DFT results

A Ge–Mg defect pair (Ge_Ga–Mg_Ga) in GaN (charge 0, C1 symmetry, local vibrational mode: the 3rd highest of 4, in a phonon gap) was studied in r2SCAN, where its angle between the c axis and the displacement of the defect Mg atom equals 57 deg.